Simulation summary

Calculations on ZnLaSbS (No. 166) with r2SCAN+rVV10 yield a DOS-weighted average phonon frequency ωav of 140 cm⁻¹, a first-moment Debye temperature of 268 K, a largest phonon DOS gap of 31 cm⁻¹, an E_ZPE of 26.0 meV atom⁻¹ and a specific heat at constant volume at 298 K of 0.266 J g⁻¹ K⁻¹.
With r2SCAN+rVV10, we obtain for Ba₂GaBiO (barium gallium bismuth oxide) (No. 11) a mean on-site force constant Φii of Ba of 68 N/m, a mean on-site force constant Φii of Ga of 112 N/m, a mean on-site force constant Φii of Bi of 68 N/m and a mean on-site force constant Φii of O of 105 N/m.
Calculations on Y₂VO₈As (No. 119) (evaluated at temperature T = 300 K) with DFT (r2SCAN) yield a median free path ℓ of the phonons that carry heat of 33 nm, a median phonon group velocity (heat-carrying modes) of 3.5 km s⁻¹ and a median τ of heat-carrying phonons of 9.3 ps.
Calculations on Sn₂Ca₆NF (No. 225) with DFT (r2SCAN) yield an αe of 0.282, an e⁻ polaron binding energy of 7.4 meV, an effective mass of the electron polaron of 0.11 m₀, a hole Fröhlich coupling constant of 0.323, a polaron binding energy Ep (holes) of 8.5 meV and a polaron mass for holes of 0.15 m₀.